Mn at the Σ19 (331)[1-10] symmetric tilt grain boundary in fcc Cu (substituting for Cu 2.3 Å from the boundary plane, one solute atom per 1.11 nm²) was studied in r2SCAN meta-GGA (remark: this method missed its lab check), where its segregation energy from a substitutional site in bulk Cu (negative if bound) equals -0.22 eV.